DFT results

| Formula | Symmetry | System | Theory | Remark | Formation energy with Fermi level in mid gap [eV] |
|---|---|---|---|---|---|
| rhombohedral Ga₂CaAs₂ | R3̄m, rhombohedral | Te on the As site, in the growth that favours it most | r2SCAN with HSE06 band edges | - | 1.88 |
| AlN | F-43m | Al on N's site, in the growth that favours it most | r2SCAN with HSE06 band edges | further charges may be stable | 6.06 |
| high-temperature WLa₂O₆ | - | La interstitial, in the growth that favours it most | r2SCAN with HSE06 band edges | further charges may be stable | -2.08 |
| tetragonal Na₈CsB₂₁O₃₆ | I4̄, tetragonal | Be on the B site, site 2c at 0 0.5 0.25, in the growth that favours it most | r2SCAN with HSE06 band edges | further charges may be stable | -0.13 |